{"formula": "LaBiO2S", "sg": "I4mm", "xc": "r2SCAN", "volume [Å³/atom]": 18.7}
{"formula": "Ag2Cu2In", "sg": "Cm, no. 8", "xc": "SG4", "volume [Å³/atom]": 15.4}
{"formula": "AgCa2CuS4", "sg": "C2/m, no. 12", "xc": "PET-OMAD-S (machine-learned potential)", "volume [Å³/atom]": 20.4}
{"formula": "infinite-layer SrCuO2", "sg": "P4/mmm", "case": "+0.8% biaxial strain in the (001) plane", "xc": "PET-OMAD-S (machine-learned potential)", "volume [Å³/atom]": 13.1}
{"formula": "Si2Sn", "sg": "I41/amd, no. 141", "case": "-1.5% biaxial strain in the (001) plane", "xc": "PBEsol", "lowest optical phonon at the zone centre (negative if imaginary) [cm⁻¹]": 64.96, "mean lattice thermal conductivity at 300 K [W/(m K)]": 37.29, "lattice thermal conductivity across the c axis at 300 K [W/(m K)]": 41.85, "lattice thermal conductivity along the c axis at 300 K [W/(m K)]": 28.19, "mean lattice thermal conductivity at 300 K with a single isotope of each element [W/(m K)]": 41.58}
{"formula": "Zr4AuGe", "sg": "I422", "xc": "r2SCAN+SOC", "density of states within about 0.2 eV of the Fermi level [states/eV per atom]": 1.065}
{"formula": "Zn2GeSiSb4", "sg": "I-4", "xc": "r2SCAN", "volume [Å³/atom]": 28.0}
{"formula": "Sr2CaTe3", "sg": "P-3m1", "xc": "SOGGA", "bulk modulus [GPa]": 38}